Q: What does PBEsol give for a hexagonal Tb2O3(0001) slab (11.5 Å thin film)?
A: The vacuum work function is 3.70 eV.
In experiments on Tb2O3 (Ia-3), the work function is 2.1 eV (apparent, from Richardson plot, thermionic emission).

Task: estimate the AM05 result for a sheet of CrCl3.
Answer: magnetic moment per atom 0.75 μB per atom

Q: What does HSE06 give for the (100) face of strontium ruthenium silicide SrRuSi3 in I4mm (8.4 Å thin film)?
A: The density of states N(E) averaged over approximately EF ± 0.2 eV is 0.390 states/eV per atom.

Task: estimate the vdW-DF result for the (010) face of nickel tungsten oxide NiWO4 in P2/c (11.2 Å thin film) (remark: not the ground state).
Answer: largest local magnetic moment (spin contribution) 1.574 Bohr magnetons

Task: estimate the EV93 result for the Sr-Sn compound SrSn4 in Cmcm.
Answer: density of states N(E) averaged over approximately EF ± 0.2 eV 0.510 states/eV per atom

Q: What does r2SCAN give for Pb4CdSeSTe3 in Cm?
A: The ΔEf is -0.53 eV/atom.

Q: What does EAM (force field) give for the Co-Pd-Ni-Pt compound Co4Pd8NiPt3 in R3m?
A: The volume is 13.6 Å3/atom.

Task: estimate the HISS result for the (11-20) face of Co-Ni-Cu compound CoNiCu3 in R3m (3.7 Å thin film).
Answer: magnetic moment per atom 0.62 μB per atom

Task: estimate the HSE06 result for Ga on the Al site (Ga_{Al}) in Ta-Al compound TaAl in I4_1/amd (1-in-18 replacement).
Answer: density of states N(E) averaged over approximately EF ± 0.4 eV 0.450 states/eV per atom

Q: What does r2SCAN give for the lanthanum uranium arsenide La3UAs4 in Pm-3m?
A: The density of states N(E) averaged over approximately EF ± 0.4 eV is 0.509 states/eV per atom, the DOS spin polarization near EF is 79.71 %, the arithmetic mean of the Voigt and Reuss shear moduli is 45.00 GPa, the Young's modulus (Voigt–Reuss–Hill average) is 111.0 GPa, the largest local magnetic moment (spin contribution) is 2.577 Bohr magnetons and the E_mix (ref. UAs and LaAs, both Fm-3m) is 6.416 meV atom⁻¹.

Q: What does HSE06 give for Mo on the Al site (Mo_{Al}) in CsCl-type RhAl (1-in-16 replacement)?
A: The density of states N(E) averaged over approximately EF ± 0.4 eV is 0.274 states/eV per atom, the DOS spin polarization near EF is 18.78 % and the largest local magnetic moment (spin contribution) is 1.729 Bohr magnetons.

Q: What does HSE06 give for the (110) face of yttrium silver tin telluride YAgSnTe3 in P2_1/m (7.6 Å thin film)?
A: The specific surface energy is 0.27 J m⁻².

Q: What does PBEsol give for the lead cadmium selenide PbCd3Se4 in Cm?
A: The bulk modulus B0 is 34 GPa.

Task: estimate the PBEsol result for Ge on the Si site (Ge_{Si}) (3-fold site) in cerium cobalt silicide CeCoSi2 in Cmcm (1-in-16 replacement) (remark: doubtful: two programs disagree under PBEsol).
Answer: density of states N(E) averaged over approximately EF ± 0.4 eV 1.403 states/eV per atom

Q: What does PBEsol give for Hg on the Cd site (Hg_{Cd}) in cadmium zinc oxide Cd2Zn3O5 in R-3m (1-in-8 replacement)?
A: The density of states N(E) averaged over approximately EF ± 0.4 eV is 0.180 states/eV per atom.

Task: estimate the LDA result for the (101) surface of LaRhSb2 in P4/nmm (12.0 Å film) (remark: doubtful: it includes the strain energy of another functional's geometry).
Answer: specific surface energy 0.89 J m⁻²

Task: estimate the HSE06 result for the (010) face of gallium aluminum phosphide GaAl2P3 in Cmc2_1 (10.0 Å thin film).
Answer: mean nearest-neighbour (NN) spacing 2.317 Å, separation of the film's two opposite outermost atomic planes 8.182 Å and shortest interatomic distance 2.246 Å

Q: What does r²SCAN+SOC give for the calcium zirconium phosphide CaZrP2 in R3m (remark: doubtful: it includes the strain energy of another functional's geometry)?
A: The ΔEf is -1.39 eV/atom.

Q: What does r2SCAN give for Sb on the Sn site (Sb_{Sn}) in Zr-Pd-Sn compound Zr6PdSn2 in P31m (1-in-6 replacement)?
A: The density of states N(E) averaged over approximately EF ± 0.4 eV is 0.877 states/eV per atom.

Task: estimate the HSE12 result for the titanium chromium arsenide TiCrAs in P-62m.
Answer: density of states N(E) averaged over approximately EF ± 0.4 eV 0.399 states/eV per atom

Task: estimate the HSE06 result for Sc6As5Se in C2/m.
Answer: ΔEf -1.68 eV/atom

Task: estimate the PBEsol result for neutral antisite Al on the Ag sublattice (Al_{Ag}) in Ag-Al compound Ag3Al4 in R3 (in the aluminum-rich limit, using a cell of 28 atoms).
Answer: ΔEf 0.03 eV

Q: What does PBEsol give for SrYSe2F in P4/nmm?
A: The c44 is 1.98 GPa and the ν_VRH is 0.397.

Task: estimate the r2SCAN result for a neutral Cr-site vacancy (V_{Cr}) (site 1 of 3) in Ti3Cr3CN5 in P3m1 (calculated in a cell of 48 atoms) (remark: not the ground state).
Answer: mean outward displacement of first-shell atoms from the defect site 0.071 Å and largest atomic shift in the host crystal 0.102 Å

Task: estimate the r²SCAN+rVV10 result for Sc3Ge2 in R-3.
Answer: density of states N(E) averaged over approximately EF ± 0.4 eV 0.640 states/eV per atom

Task: estimate the r²SCAN+D3(BJ) result for a neutral Mg-site vacancy (V_{Mg}) in magnesium iridium oxide MgIr2O6 in P4_2/mnm (calculated in a cell of 36 atoms).
Answer: density of states N(E) averaged over approximately EF ± 0.4 eV 0.486 states/eV per atom

Task: estimate the PET-MAD-S 1.6 (machine-learned potential) result for the Y-Zr-Zn compound YZr5Zn6 in Immm (remark: without LO-TO splitting).
Answer: highest-frequency Γ mode without LO–TO splitting 201 1/cm

Task: estimate the PBEsol result for a Ga2AsBi(110) slab in I-42d (19.1 Å thin film).
Answer: ionisation energy 4.40 eV

Q: What does PET-OMat-S (machine-learned potential) give for the Nb-Cr-Mn compound Nb2CrMn in Fm-3m?
A: The lowest zone-center optical phonon frequency (negative if imaginary) is 228.6 1/cm.

Q: What does optB88-vdW give for the (110) surface of In2AlAs3 in Cmc21 (12.4 Å film)?
A: The electron affinity χ is 4.27 eV.

Task: estimate the r2SCAN result for the (110) face of Pd-In-Al compound Pd2InAl in P4/mmm (13.0 Å thin film).
Answer: specific surface energy 1.09 J m⁻²

Q: What does r2SCAN give for L21 TiCo2Al (remark: doubtful: the average over energy may be far from the value at the Fermi level itself, and can even change the other way)?
A: The DOS spin polarization near EF is 85.23 %.